Na2ThP2 (P-3m1) | DFT-PBEsol (remark: doubtful) | orientationally averaged effective hole mass (harmonic average): 1.105 m0
Ba3SSe2 (Immm), +3% shear strain between [001] and [100] | GLLB-SC | orientationally averaged effective hole mass (harmonic average): 0.615 m0
rhombohedral Lu6MoO12 (R-3) | DFT (LDA) (remark: doubtful) | orientationally averaged effective hole mass (harmonic average): 2.006 m0
PbBiAsO5 (P-1) | DFT-PBEsol | orientationally averaged effective hole mass (harmonic average): 2.435 m0 | G_VRH: 21.62 GPa | Hill-averaged Young's modulus: 52.74 GPa | isotropic Poisson ratio (VRH): 0.220 | polycrystalline longitudinal sound velocity: 2.845 km/s
Mg4Nb2O9 (P6_3/m) | DFT-PBEsol (remark: doubtful) | orientationally averaged effective hole mass (harmonic average): 1.959 m0
HfZrSi4C6 (Cm), biaxially strained by -1% in the (001) plane | DFT-r2SCAN | orientationally averaged effective hole mass (harmonic average): 0.877 m0 | E_strained − E_unstrained: 2.198 meV/atom | half-trace of the in-plane stress tensor (compression negative): -2.768 GPa
Ti3Si4C7 (R3m) | DFT-r2SCAN | orientationally averaged effective hole mass (harmonic average): 0.746 m0
C20H8S2 (P2_1/c), at 1.5 gigapascals | HSE06+D3(BJ) (remark: doubtful) | orientationally averaged effective hole mass (harmonic average): 2.988 m0
Sr3Ca3As4N2 (P-62m) | DFT-r2SCAN | orientationally averaged effective hole mass (harmonic average): 0.666 m0
K2CdSnI6 (R3) | DFT-r2SCAN | orientationally averaged effective hole mass (harmonic average): 0.752 m0
RuAsTe (P2_1) | DFT-PBEsol | orientationally averaged effective hole mass (harmonic average): 0.746 m0
Ag2SbScSe4 (Ama2) | DFT-PBEsol (remark: doubtful: the gap is so narrow that the bands may be inverted) | orientationally averaged effective hole mass (harmonic average): 0.369 m0
ScAl3P4S12Se4 (P1) | DFT-PBEsol | orientationally averaged effective hole mass (harmonic average): 1.573 m0 | median optical transition energy E_med: 5.263 eV
YAl6BN8 (P3m1) | TASK | orientationally averaged effective hole mass (harmonic average): 1.179 m0
BeAs2 (C2/c), at 12 gigapascals | revTPSS | orientationally averaged effective hole mass (harmonic average): 0.165 m0
C10H8P3O6V (C2) | r2SCAN+D3(BJ) (remark: doubtful) | orientationally averaged effective hole mass (harmonic average): 3.981 m0
tin(II) selenide, freestanding sheet | DFT (LDA) (remark: doubtful) | orientationally averaged effective hole mass (harmonic average): 0.076 m0
Be2Zn3SSe4 (R3m) | DFT-PBEsol | orientationally averaged effective hole mass (harmonic average): 0.337 m0
AlB2N2As (Fmm2) | TASK (remark: doubtful) | orientationally averaged effective hole mass (harmonic average): 0.708 m0
Rb2InBr4Cl (I4mm) | MVS (remark: doubtful) | orientationally averaged effective hole mass (harmonic average): 1.622 m0
SrLiTeF (P4/nmm) | DFT-HSE06 (remark: doubtful) | orientationally averaged effective hole mass (harmonic average): 0.633 m0
In5AlP6 (Pm), +2.25% biaxial strain in the (010) plane | DFT-PBEsol | orientationally averaged effective hole mass (harmonic average): 0.134 m0 | E_strained − E_unstrained: 10.23 meV/atom | half-trace of the in-plane stress tensor (compression negative): 2.941 GPa
AGS (R-3m), +1.5% shear, axes [11-20] and [1-100] | DFT-r2SCAN (remark: doubtful) | orientationally averaged effective hole mass (harmonic average): 0.580 m0
H8TiN2F6 (P-3m1) | r2SCAN+D3(BJ) (remark: doubtful) | orientationally averaged effective hole mass (harmonic average): 4.927 m0